Computed values

DFT (PBEsol) predicts that intermetallic ScTaNi₄Ga₂ in Amm2 has an average DOS within approximately ±0.4 eV of the Fermi level of 0.599 states/eV per atom.
r2SCAN+rVV10 predicts that Al-site Cd (Cd_Al) in intermetallic TiMnFeAl in F4̄3m (1 out of 8) (remark: doubtful) has an average DOS within approximately ±0.4 eV of the Fermi level of 0.590 states/eV per atom, a spin polarization P close to the Fermi level of -13.33 %, a net spin magnetisation per cell of 32.84 μ_B and a highest spin magnetic moment among all atomic sites of 3.376 μ_B.
HSE06 hybrid DFT gives intermetallic Au₂Bi₃ in P6₃/mmc an average DOS within approximately ±0.4 eV of the Fermi level of 0.337 states/eV per atom.
r2SCAN+D3(BJ)-ATM predicts that Sn-site vanadium (site 1 of 4) in Sn₄S₃SeTe₄ in P3m1 (1 out of 12) has an average DOS within approximately ±0.4 eV of the Fermi level of 0.307 states/eV per atom.
optB88-vdW predicts that Pd-site Cd (Cd_Pd) (site 4 of 4) in intermetallic Pd₉ZnBi₂ in P4/mmm (5.56% Cd doping) has an average DOS within approximately ±0.4 eV of the Fermi level of 0.410 states/eV per atom.
HSE06 hybrid DFT gives Ge-site As (As_Ge) in barium gold germanide BaAu₃Ge in C2/m (1 out of 6) an average DOS within approximately ±0.4 eV of the Fermi level of 0.348 states/eV per atom.
MS0 predicts that Ni substituting for Pt (site 3 of 3) in Pt5Au in P4/mmm (1 in 20) has an average DOS within approximately ±0.4 eV of the Fermi level of 1.200 states/eV per atom, a spin polarization P close to the Fermi level of -3.85 %, a net spin magnetisation per cell of 2.248 μ_B and a highest spin magnetic moment among all atomic sites of 1.285 μ_B.
r2SCAN meta-GGA gives Ir substituting for Al in A15 Nb3Al in Pm-3n (1 in 8) an average DOS within approximately ±0.4 eV of the Fermi level of 1.070 states/eV per atom.
r2SCAN+SOC predicts that intermetallic Ca₅InGa₂ in Fmmm has an average DOS within approximately ±0.4 eV of the Fermi level of 0.713 states/eV per atom.
DFT (PBEsol) predicts that intermetallic ZnSn₂ in Fm3̄m (remark: doubtful) has an average DOS within approximately ±0.4 eV of the Fermi level of 0.326 states/eV per atom.
SOGGA gives neutral Zn on the Zr site (Zn_Zr) in intermetallic Zr₃PtNi₂Zn₃ in P31m (cell size N_atoms = 27) an average DOS within approximately ±0.4 eV of the Fermi level of 0.691 states/eV per atom.
HSE06 hybrid DFT predicts that Cr-site vanadium in C15 NbCr₂ (1 out of 16) has an average DOS within approximately ±0.4 eV of the Fermi level of 0.605 states/eV per atom.
HSE06 hybrid DFT predicts that neutral Co on the Ru site (Co_Ru) (site 3 of 4) in intermetallic Ru₆CoCuAl₈ in P4/mmm (cell size N_atoms = 32) has an average DOS within approximately ±0.4 eV of the Fermi level of 0.316 states/eV per atom.
HSE06 hybrid DFT predicts that the neutral N interstitial (Nᵢ) in intermetallic La₂Ag₃Cu₂ in C2/m (cell size N_atoms = 28) has an average DOS within approximately ±0.4 eV of the Fermi level of 0.450 states/eV per atom.
v2-sregTM predicts that Nb-site Ta (Ta_Nb) in η-carbide Nb₃Cr₃C (1 out of 12) (remark: doubtful: the average over energy may be far from the value at the Fermi level itself, and can even change the other way) has an average DOS within approximately ±0.4 eV of the Fermi level of 0.760 states/eV per atom.
DFT (PBEsol) gives the titanium indium bismuth arsenide Ti₁₅In₆BiAs₂ in Fmmm an average DOS within approximately ±0.4 eV of the Fermi level of 0.863 states/eV per atom, a polycrystalline shear modulus in the Voigt-Reuss-Hill approximation of 57.40 GPa, a Hill-averaged Young's modulus of 148.3 GPa, a max. Γ phonon freq. (computed cell) of 284.3 cm⁻¹, a mixing enthalpy with respect to I4/mmm Ti₅In₂Bi and I4/mmm Ti₅In₂As of 8.384 meV/atom and a Poisson's ratio (Hill) of 0.292.